DFT results

| compound | system | method | remark | Arrhenius activation energy of molecular desorption (400 °C) [eV] | log10 of the prefactor of molecular desorption in s⁻¹ (400 °C) | log10 of the rate constant of molecular desorption in s⁻¹ (250 °C) | log10 of the rate constant of molecular desorption in s⁻¹ (400 °C) | log10 of the rate constant of molecular desorption in s⁻¹ (550 °C) |
|---|---|---|---|---|---|---|---|---|
| bare W(110) slab | MoO2Cl2 adsorbed on a full inhibitor layer of aniline (bound by aniline → C6H6N* + ½ H2; 2.0 per nm²), 1.48 nm² of surface per supercell | transition-state theory on r2SCAN+rVV10 | not checked against measurements; with estimated vibrations | 4.45 | 18.0 | -24.9 | -15.3 | -9.3 |